Sn₅SSe₂Te₂ (R3m, No. 160); HISS; electron effective mass: 0.26 m_e